Crystal & Space group & Case & Functional & Remark & Surface energy γ [J m-2] \\
\hline
KCdAs & P4/nmm & (100) surface, 6.8 Å film & PET-OMat-S (machine-learned potential) & - & 0.35 \\
Ag5IrSc6 & Cmmm & (010) facet, 21.4 Å film & HISS & doubtful: it includes the strain energy of another functional's geometry & 1.20 \\
NbPt3Al2 & P4/mmm & (101) surface, 5.5 Å film & r2SCAN & - & 1.57 \\
BaCaSn & Pnma & (001) surface, 19.1 Å film & PET-OMat-S (machine-learned potential) & - & 0.45 \\
RuLiO3 & P21/m & (001) facet, 21.3 Å film & PBEsol & - & 0.87 \\
InAg3Au & R3m & (11-20) facet, 10.4 Å film & HSE06 & doubtful: it includes the strain energy of another functional's geometry & 0.62 \\
ordered Mg0.25Cd0.25Zn0.5Se & Cm & (010) facet, 8.2 Å film & PBEsol & - & 0.39 \\
scandium(III) telluride & C2/c & (010) facet, 12.2 Å film & SevenNet-l3i5 (machine-learned potential) & - & 0.26 \\